Computed values

* C₁₄H₂₄Si₂ (No. 12), under 2 GPa: rVV10 (remark: doubtful) harmonic average of the effective mass of holes over crystal directions 2.192 m_e
* Pb₂UP₂O₁₀ (No. 12): HLE16 (remark: doubtful) harmonic average of the effective mass of holes over crystal directions 5.044 m_e
* Li₂TlICl₂ (No. 121): DFT (LDA) harmonic average of the effective mass of holes over crystal directions 1.047 m_e
* CFN (Imm2), at 2 GPa: mTASK harmonic average of the effective mass of holes over crystal directions 2.973 m_e
* Sn₂H₂Cl₄ (No. 14), under 0.5 GPa: DFT (LDA) harmonic average of the effective mass of holes over crystal directions 1.400 m_e
* Mg₆Te₅Se (No. 12), -3.6% strain along [010], no Poisson relaxation: DFT-r2SCAN harmonic average of the effective mass of holes over crystal directions 0.354 m_e, E_strained − E_unstrained 11.11 meV/atom, uniaxial tensile stress (negative in compression) -4.073 GPa
* C₂H₇N₃O₂ (No. 2), +1.2% biaxial strain parallel to (010): r2SCAN+D3(BJ) (remark: doubtful) harmonic average of the effective mass of holes over crystal directions 3.563 m_e
* In₂S₃ (No. 9): DFT-r2SCAN harmonic average of the effective mass of holes over crystal directions 0.810 m_e
* NaO2Cl (C2/c): DFT-r2SCAN harmonic average of the effective mass of holes over crystal directions 4.585 m_e
* orthorhombic YAlO₃, +3% biaxial strain parallel to (100): LAK harmonic average of the effective mass of holes over crystal directions 1.042 m_e
* In₃VO₇ (No. 160): DFT-PBEsol harmonic average of the effective mass of holes over crystal directions 2.436 m_e
* C₁₄H₈O₂ (No. 14), under 0.5 GPa: rVV10 (remark: doubtful) harmonic average of the effective mass of holes over crystal directions 5.155 m_e